{"compound": "FrRbCu2Te2", "space_group": "Cm, No. 8", "system": "Ag substitutional on Cu (Ag_Cu) (site 1 of 2), 1-in-12 replacement", "method": "DFT (PBEsol)", "substitution energy [eV]": 0.04}
{"compound": "YScB4", "space_group": "P6/mmm, No. 191", "system": "Hf substitutional on Y (Hf_Y), 1-in-9 replacement", "method": "vdW-DF3-opt2", "substitution energy [eV]": -0.94}
{"compound": "EuNbO4 (europium orthoniobate)", "space_group": "C2/c, No. 15", "system": "Hf substitutional on Eu (Hf_Eu), 1-in-4 replacement", "method": "DFT (r2SCAN)", "remark": "doubtful: it includes the strain energy of another functional's geometry", "substitution energy [eV]": -2.24}
{"compound": "chalcopyrite MgSiP2", "space_group": "I-42d", "system": "Ru substituting for Mg, 1 in 10", "method": "r2SCAN+rVV10", "remark": "doubtful: it includes the strain energy of another functional's geometry", "substitution energy [eV]": 2.40}
{"compound": "La3PdCu3", "space_group": "C2, No. 5", "system": "Lu substitutional on La (Lu_La) (12-fold site), 1-in-15 replacement", "method": "DFT (r2SCAN)", "substitution energy [eV]": 0.20}
{"compound": "TaCo2Al", "space_group": "Fm-3m", "system": "In substituting for Ta, 1 in 8", "method": "DFT (r2SCAN)", "substitution energy [eV]": 1.70}
{"compound": "Mg2Sc6C", "space_group": "Fm-3m, No. 225", "system": "N substitutional on C (N_C), 1-in-4 replacement", "method": "DFT (PBEsol)", "substitution energy [eV]": -2.38}
{"compound": "Rh5PtAl6", "space_group": "C2/m, No. 12", "system": "Cd substitutional on Al (Cd_Al) (next to 6 Al, 2 Pt and 6 Rh), 1-in-18 replacement", "method": "DFT (r2SCAN)", "substitution energy [eV]": 1.95}
{"compound": "K2Zn3O4", "space_group": "C2/c, No. 15", "system": "S substitutional on O (S_O) (site 1 of 2), 1-in-16 replacement", "method": "DFT (r2SCAN)", "substitution energy [eV]": 1.19}
{"compound": "CaIrPtSi2", "space_group": "Cmme, No. 67", "system": "Ru substitutional on Ir (Ru_Ir), 1-in-6 replacement", "method": "DFT (PBEsol)", "substitution energy [eV]": 0.52}
{"compound": "InBP2", "space_group": "P3m1, No. 156", "system": "Cd substitutional on In (Cd_In) (site 1 of 2), 1-in-8 replacement", "method": "WC", "remark": "doubtful: it includes the strain energy of another functional's geometry", "substitution energy [eV]": -0.16}
{"compound": "Mg2Pd4In3", "space_group": "P-3m1, No. 164", "system": "Ni substitutional on Pd (Ni_Pd) (14-fold site), 1-in-16 replacement", "method": "PET-OMat-S (machine-learned potential)", "substitution energy [eV]": 0.83}
{"compound": "HgZn5S3Se3", "space_group": "Pm, No. 6", "system": "P substitutional on S (P_S) (next to 2 Hg and 2 Zn), 1-in-6 replacement", "method": "hybrid DFT (HSE06)", "remark": "doubtful: it includes the strain energy of another functional's geometry", "substitution energy [eV]": 2.17}
{"compound": "NaCl-type gallium telluride", "system": "Pt substitutional on Ga (Pt_Ga), 1-in-27 replacement", "method": "r2SCAN+SOC", "remark": "doubtful: it includes the strain energy of another functional's geometry", "substitution energy [eV]": -0.69}
{"compound": "wolframite-type MgWO4", "space_group": "P2/c", "system": "S substituting for O (next to 1 W), 1 in 16", "method": "r2SCAN+rVV10", "remark": "doubtful: it includes the strain energy of another functional's geometry", "substitution energy [eV]": 4.66}
{"compound": "La4RhGa3", "space_group": "Pmm2, No. 25", "system": "Zr substitutional on La (Zr_La) (next to 7 Ga), 1-in-16 replacement", "method": "DFT (PBEsol)", "substitution energy [eV]": 0.49}